[r2SCAN] PdNiGeSi (Pm, no. 6): mean density of states in a window of roughly ±0.4 eV centred on EF = 0.272 states/eV per atom
[PBE] In₃Ga₂P₄As (R3m, no. 160), (112̄0)-oriented surface, 4.1 Å film: ⟨dNN⟩ = 2.414 Å, film thickness (nucleus to nucleus) = 2.932 Å, shortest interatomic distance = 2.311 Å
[revPBE] PtPdSe₄ (P2₁/c, no. 14), (010)-oriented surface, 8.7 Å film: work function Φ = 4.78 eV
[PW91] ordered PtGe₀.₅Si₀.₅, slab model of the (100) surface, about 8 Å thick ({110} on the underlying tetragonal axes), with Ta for the outermost Ge: mean density of states in a window of roughly ±0.2 eV centred on EF = 0.456 states/eV per atom
[MACE-MPA-0 (machine-learned potential)] CsCl-type LiHg (Pm3̄m, no. 221), (110)-oriented surface, 11.5 Å film: surface energy = 0.51 J/m2
[rSCAN] GeBiSbSe₄ (R3m, no. 160), two-dimensional crystal, 2 layers (remark: doubtful): work function Φ = 5.92 eV
[rSCAN] BiSbSeTe₂ (C2/m, no. 12), two-dimensional crystal, 2 layers: E_vac − E_VBM = 5.06 eV
[PET-OMat-S (machine-learned potential)] ordered Si₀.₁₂₅Ge₀.₈₇₅ (P3m1, no. 156), Sb_{Ge} (site 5 of 7), 1 in 28: ΔE_sub = 0.49 eV